First-principles data

rev-vdW-DF2 predicts that Al(C$_2$H$_5$)$_3$F* → Al(C$_2$H$_5$)$_2$F* + C$_2$H$_5$* on Al/Rh-terminated RhAl(110) has a d$_{TS}$(Al-C), breaking bond of 3.16 Å, a magnitude of the TS imaginary frequency with the slab atoms held fixed of 114 1/cm, a net charge on the adsorbate at the saddle point (Bader partitioning) of -0.41 e and a ZPE correction to the forward barrier of -0.02 eV. rev-vdW-DF2 gives the reaction Al(CH3CH(CH2)CH3)2(Cp)* → Al(CH3CH(CH2)CH3)(Cp)* + CH3CH(CH2)CH3* on Al-terminated γ-TiAl(110) (remark: the saddle has no imaginary mode on a rigid slab) a d$_{TS}$(Al-C), breaking bond of 2.39 Å, a net charge on the adsorbate at the saddle point (Bader partitioning) of -0.97 e and a ZPE correction to the forward barrier of -0.02 eV. rev-vdW-DF2 gives the surface step Al(Me-amd)(CH$_3$)$_2$(ads) → Al(Me-amd)(CH$_3$)(ads) + CH$_3$(ads) on the Al/Ni termination of NiAl(110) (Me-amd: N,N'-dimethylacetamidinate) a d$_{TS}$(Al-C), breaking bond of 2.40 Å, a magnitude of the TS imaginary frequency with the slab atoms held fixed of 64 1/cm, a net charge on the adsorbate at the saddle point (Bader partitioning) of -0.30 e and a ZPE correction to the forward barrier of -0.04 eV. rev-vdW-DF2 gives Al(C$_2$H$_5$)$_3$* → Al(C$_2$H$_5$)$_2$* + C$_2$H$_5$* on C$_2$H$_5$-precovered, Al-terminated θ-CuAl$_2$(001) (6.2 C$_2$H$_5$/nm²) (cell cross-section 1.46 nm^2) (remark: the surface itself rearranges; the layer rearranges into a higher form than its reference, and a lower one may exist) a d$_{TS}$(Al-C), breaking bond of 2.84 Å, a magnitude of the TS imaginary frequency with the slab atoms held fixed of 88 1/cm, a net charge on the adsorbate at the saddle point (Bader partitioning) of -0.29 e and a ZPE correction to the forward barrier of 0.09 eV. rev-vdW-DF2 gives the dissociation of adsorbed Al(CH$_3$)F into adsorbed AlF and CH$_3$ on the Al-terminated Al$_3$Ti(110) surface a d$_{TS}$(Al-C), breaking bond of 2.66 Å, a magnitude of the TS imaginary frequency with the slab atoms held fixed of 38 1/cm, a net charge on the adsorbate at the saddle point (Bader partitioning) of -0.85 e and a ZPE correction to the forward barrier of -0.01 eV. rev-vdW-DF2 predicts that Al(CH$_2$CHCH$_2$)(C$_2$H$_5$)* → Al(CH$_2$CHCH$_2$)* + C$_2$H$_5$* on Al/Ir-terminated IrAl(110) has a d$_{TS}$(Al-C), breaking bond of 2.95 Å, a magnitude of the TS imaginary frequency with the slab atoms held fixed of 36 1/cm, a net charge on the adsorbate at the saddle point (Bader partitioning) of 0.64 e and a ZPE correction to the forward barrier of -0.02 eV. rev-vdW-DF2 predicts that the dissociation of adsorbed Al(C$_2$H$_5$)F into adsorbed AlF and C$_2$H$_5$ on the Al-terminated Al$_3$Ta(110) surface (remark: the saddle has no imaginary mode on a rigid slab; the saddle is mainly another motion than the bond's breaking) has a d$_{TS}$(Al-C), breaking bond of 3.34 Å, a net charge on the adsorbate at the saddle point (Bader partitioning) of -0.92 e and a ZPE correction to the forward barrier of -0.02 eV. rev-vdW-DF2 predicts that the surface reaction Al(N(CH$_3$)$_2$)(C5H5)* → Al(N(CH$_3$)$_2$)* + C5H5* on Al$_3$Sc(111) (Al/Sc termination) has a d$_{TS}$(Al-C), breaking bond of 2.30 Å, a magnitude of the TS imaginary frequency with the slab atoms held fixed of 75 1/cm and a ZPE correction to the forward barrier of -0.04 eV.